Calculated properties

DFT (PBEsol) predicts that Cd3Zn3S2Se4 [P3m1] has a K_0 of 60 GPa.

SevenNet-l3i5 (machine-learned potential) predicts that YRu2Ga2B [P4/mmm] has a K_0 of 139 GPa.

DFT (PBEsol) predicts that CdMg₃S₂Te₃Zn [Cm] has a K_0 of 46 GPa.

HISS predicts that Li2InAlSe4 [I-4] has a K_0 of 39 GPa.

DFT (PBEsol) predicts that CsS₂Sb [R3m] has a K_0 of 42 GPa.

rVV10 gives Pt₂S₂Se₄Zr [Cm] a K_0 of 41 GPa.

DFT (PBEsol) predicts that AuCuGe₂Y₂ [P3m1] has a K_0 of 102 GPa.

PET-OMat-S (machine-learned potential) gives Hg₃SeTe₃Zn [R3m] a K_0 of 36 GPa.